Simulation summary

crystal & symmetry & theory & absorption of a small sphere in water (400 to 700 nm) [μm²/μm³] & absorption of a small sphere in water (700 to 1350 nm) [μm²/μm³] \\
\hline
Nb3C2 & Fddd, orthorhombic & r2SCAN & 12 & 4.9 \\
Tb2ReB6 & Pbam, orthorhombic & r2SCAN & 10 & 5.7 \\
Y2Cu4Ga3Al & P-4m2, tetragonal & r2SCAN & 25 & 4.4 \\
RhPd2Cu5 & I4/mmm, tetragonal & r2SCAN & 17 & 4.3 \\
MoMnCo2 & Fm-3m, cubic & r2SCAN & 6.8 & 2.5 \\
Zr6PtSb2 & P-62m, hexagonal & r2SCAN & 15 & 4.3 \\
GaSnBiTe & R3m, rhombohedral & r2SCAN+rVV10 & 7.1 & 0.94 \\
Y6Ru5In & Cmmm & r2SCAN & 19 & 5.7 \\
Sc6Sb3As2Te & C2/m, monoclinic & r2SCAN & 12 & 5.2 \\
SrNiPN & P4/nmm, tetragonal & r2SCAN & 10 & 21 \\
Sr2Pd4InAs3 & P-4m2, tetragonal & r2SCAN & 32 & 6.7 \\
MnFeZnGa & I-4m2, tetragonal & r2SCAN & 18 & 6.5 \\
CaCu4In & F-43m, cubic & r2SCAN & 15 & 6.0 \\
Fr2CuO2 & I4/mmm, tetragonal & r2SCAN+rVV10 & 6.3 & 1.5 \\
CaAuIn4 & Cmcm, orthorhombic & r2SCAN & 11 & 3.2 \\
WNiPd & Cmcm & r2SCAN & 8.9 & 4.0 \\
CaRuGe2 & P21/m & r2SCAN & 17 & 7.9 \\
Cu2ZrTe2Se & C2/m, monoclinic & r2SCAN & 11 & 2.7 \\
L12 Pd3Au & - & r2SCAN & 19 & 3.9 \\
La3PdGa10 & Pmmm, orthorhombic & r2SCAN & 13 & 4.4 \\
Tb & Im-3m & r2SCAN & 19 & 9.8 \\
Cu3Au3Al2 & Pmmm, orthorhombic & r2SCAN & 23 & 2.3 \\
Co5Al3 & Cmmm & r2SCAN & 20 & 5.0 \\
AuSi & Cmcm, orthorhombic & r2SCAN & 8.4 & 2.6 \\
CaPdSb & P-6m2, hexagonal & r2SCAN & 15 & 17 \\
Sr3Zn3Ga8 & Immm, orthorhombic & r2SCAN & 11 & 4.1 \\
Ca2PtGa2 & C2/m, monoclinic & r2SCAN & 26 & 6.8 \\
Ho6Zn23 & Fm-3m, cubic & r2SCAN & 12 & 3.6 \\
Sc2MgAg6 & C2/m, monoclinic & r2SCAN & 20 & 7.6 \\
ZrTaNb14 & Cmmm & r2SCAN & 14 & 3.9 \\
HoRu2Si2 & I4/mmm, tetragonal & r2SCAN & 18 & 8.3 \\
La2AgAu4Si3 & P-4m2, tetragonal & r2SCAN & 17 & 7.0 \\